Simulation summary

| formula | symmetry | system | functional | density of states within about 0.4 eV of the Fermi level [states/eV per atom] |
|---|---|---|---|---|
| MoS2Se2Ta | #156 | - | rVV10 | 0.365 |
| TaWTe4 | P-6m2 | neutral W vacancy, 24-atom cell | WC | 0.691 |